First-principles data

α-cristobalite SiO2(101) with 4.9 single silanols per nm², band of the bend of OH bonded to Si (mixed with the rock of CH3 bonded to N; antisymmetric N-C stretch of CH3 bonded to N; the highest in wavenumber of 3 such; one mode per cell) at the reacting site after the step O-H* + HfCp(NMe2)3 → O-Hf(C5H5)(NMe2)2* + HNMe2, 1.6 nm² cell by r²SCAN+rVV10 (remark: the product may have lower forms) -> share of the named motion in the band 49 %